Computed values

optB86b-vdW on r2SCAN geometries run on W (Pm-3n), Cr migration by the interstitial mechanism (remark: the same calculation in r2SCAN missed its lab check) finished: energy of the highest transition state relative to the substitutional impurity = 5.93 eV